Calculated properties

| Crystal | Symmetry | Method | Result |
|---|---|---|---|
| KDy(C2O4)(SO4)·H2O | No. 14 | r2SCAN+rVV10 | shear elastic modulus 26.8 GPa; modulus of elasticity in tension 69.6 GPa; Poisson's coefficient ν 0.30; mass density 3.68 g/cc; bulk modulus (K) 56.0 GPa; elastic anisotropy (universal index) 0.87 |
| SrAsO3 | No. 1 | HSE | calculated Eg (direct) 5.20 eV; calculated band gap with SOC 4.80 eV |
| Y3Mg4Ag intermetallic | No. 123 | r²SCAN | ρ × λ (worst axis) 21.4 ×10⁻¹⁶ Ω m²; spin polarisation of the current -29 % |
| calcium yttrium nickel germanide CaYNi2Ge4 | No. 38 | r²SCAN | B0 96 GPa |
| thallium protactinium bromide Tl2PaBr6 | No. 14 | r2SCAN+rVV10 | total magnetic moment per atom 0.1 Bohr magnetons per atom |
| YAu2Sn | P63/mmc | r²SCAN | ε2 at 3 eV excluding the intraband (Drude) term 13; ε2 at 5 eV excluding the intraband (Drude) term 7.0 |
| thallium cadmium fluoride Tl2CdF8 | No. 12 | r2SCAN+SOC | band gap Eg including spin-orbit coupling (r2SCAN) 2.35 eV |
| lanthanum titanium boride LaTiB4 | No. 191 | r²SCAN | ε2 at 0.5 eV excluding the intraband (Drude) term 22; ε2 at 0.75 eV excluding the intraband (Drude) term 21; ε2 at 1 eV excluding the intraband (Drude) term 26; ε2 at 1.25 eV excluding the intraband (Drude) term 25; ε2 at 1.5 eV excluding the intraband (Drude) term 22; ε2 at 2 eV excluding the intraband (Drude) term 19 |
| CsCuBrCl | No. 63 | r2SCAN+rVV10 | me*[100] 0.26 m₀; electron mass parallel to the b-axis 0.41 m₀; electron mass parallel to the c-axis 0.43 m₀ |
| Sc8C4N | No. 166 | r²SCAN | ε2 at 0.5 eV excluding the intraband (Drude) term 10; ε2 at 0.75 eV excluding the intraband (Drude) term 13; ε2 at 1 eV excluding the intraband (Drude) term 14; ε2 at 1.25 eV excluding the intraband (Drude) term 13; ε2 at 1.5 eV excluding the intraband (Drude) term 12; ε2 at 2 eV excluding the intraband (Drude) term 13 |
| Y4Mg3Co intermetallic | No. 123 | r²SCAN | Fermi-level density of states 0.70 per eV per atom |
| strontium ytterbium osmium oxide Sr2YbOsO6 | No. 14 | r²SCAN | electron mass parallel to the b-axis 8.0 m₀; effective mass mn* for electrons 10° away from the a axis 8.8 m₀; electron effective mass in a direction tilted 10 degrees from the perpendicular to the ab plane 9.7 m₀ |